Calculated properties

We ran PBEsol on ordered Ga₀.₁₂₅Al₀.₈₇₅N [Cmmm, no. 65] (remark: without LO-TO splitting) and found that its maximum zone-center phonon frequency (no LO-TO splitting) is 763 cm^-1.